DFT results

r2SCAN predicts that wurtzite Al0.67Sc0.33N doped with 16.7% B on the cation sites ((0001) film, -2% biaxial strain, Al24Sc16B8N48 SQS cell, homogeneous polarization switching via the h-BN-like structure) (remark: the same calculation in r2SCAN+rVV10 missed its lab check; real films switch at far lower fields) has an intrinsic E_c from the steepest slope of the path (forward) of 34.2 MV/cm and a backward intrinsic coercive field (maximum-slope estimate from the switching path) of 26.6 MV/cm.

r2SCAN gives Pca2_1 ZrO2:Nb with 12.5% Nb and 3.12% charge-compensating vacancies, both on the cation sublattice (fully relaxed, one Zr27Nb4O64 SQS, uniform shift-across (SA) switching path through Pbcm, O passing through the cation planes) (remark: the same calculation in r2SCAN+rVV10 missed its lab check; real films switch at far lower fields) an intrinsic E_c from the steepest slope of the path (forward) of 15.0 MV/cm and a backward intrinsic coercive field (maximum-slope estimate from the switching path) of 18.5 MV/cm.

r²SCAN+rVV10 gives polar o-HfO2 co-doped with cation-site V (3.12%) and anion-site N (1.56%) (stress-free, one Hf31VO63N SQS, homogeneous ferroelectric reversal along the tetragonal-mediated path) (remark: this method missed its lab check; the tetragonal structure is distorted; real films switch at far lower fields) an intrinsic E_c from the steepest slope of the path (forward) of 20.6 MV/cm and a backward intrinsic coercive field (maximum-slope estimate from the switching path) of 21.2 MV/cm.

r2SCAN gives ZrO2 in the polar orthorhombic Pca2_1 phase (biaxial strain -1% in the (111) film plane, domain-wall-free switching along the path that swaps polar and spacer layers) (remark: the same calculation in r2SCAN+rVV10 missed its lab check; real films switch at far lower fields) an intrinsic E_c from the steepest slope of the path (forward) of 9.6 MV/cm and a backward intrinsic coercive field (maximum-slope estimate from the switching path) of 9.6 MV/cm.